Calculated properties

According to r2SCAN molecular dynamics, the Al primary knock-on atom (PKA) in aluminum antimonide (space group F-43m, cubic) (one simulation of a primary knock-on atom with 4 bonds to antimony, 0 K cell of 144 atoms, launched with 24.8 eV roughly 3° off [-1-1-1] and 68° from head-on toward a bonded neighbor, launch line passing 2.3 Å from the antimony atom 4.6 Å ahead) has a recoil atom displacement after 406.33 fs of 1.70 Å, a recoil atom displacement after 606.57 fs of 2.73 Å, a recoil atom displacement after 912.96 fs of 2.76 Å and a recoil atom displacement after 1365.85 fs of 2.50 Å.
According to r2SCAN molecular dynamics, a recoiling Sb atom in GaSb (space group F-43m) (bonded to 4 Ga, 144-atom cell at 0 K, kicked along [-0.08 -1 -0.75], 33° from pointing at a bonded neighbour, on a line that passes 0.7 Å from the Sb atom 4.3 Å ahead, one trajectory after a recoil of 17.2 eV) has a recoil atom displacement after 862.58 fs of 2.21 Å.
At the r2SCAN molecular dynamics level, the As primary knock-on atom (PKA) in aluminum arsenide (space group F-43m, cubic) (144-atom simulation box at 0 K, one trajectory at recoil energy 17.2 eV, 4 bonded Al neighbours, knock-on along [0.17 -1 0.01] at 48° to the direction towards one of them, Al atom 4.4 Å forward along the recoil axis and 1.6 Å off it) shows a recoil atom displacement after 677.84 fs of 4.66 Å.